Calculated properties

[transition-state theory on rev-vdW-DF2 with r2SCAN+rVV10's prefactor] a single Ru adatom on W(110), with half a layer of O in threefold hollows (2×1) (remark: the same calculation in r2SCAN+rVV10 missed its lab check on barriers; the adatom is metastable, as it's lower once it enters or rearranges the surface): jump rate per path in the next-easiest direction after the easiest at 25 °C = 7.5e-11 s⁻¹, jump rate per path in the next-easiest direction after the easiest at 100 °C = 2.6e-06 s⁻¹, jump rate per path in the next-easiest direction after the easiest at 250 °C = 0.39 s⁻¹, jump rate per path in the next-easiest direction after the easiest at 400 °C = 290 s⁻¹
[transition-state theory on HSE06//r2SCAN+rVV10 with r2SCAN+rVV10's prefactor] a single Ti adatom on bare GaN(10-10) (remark: the same calculation in r2SCAN+rVV10 missed its lab check on barriers; the adatom is metastable, as it's lower once it enters or rearranges the surface; assumes that the spin changes freely along the path): jump rate per path in the next-easiest direction after the easiest at 25 °C = 1.1e-30 s⁻¹, jump rate per path in the next-easiest direction after the easiest at 100 °C = 5.7e-22 s⁻¹, jump rate per path in the next-easiest direction after the easiest at 250 °C = 4.9e-12 s⁻¹, jump rate per path in the next-easiest direction after the easiest at 400 °C = 1.6e-06 s⁻¹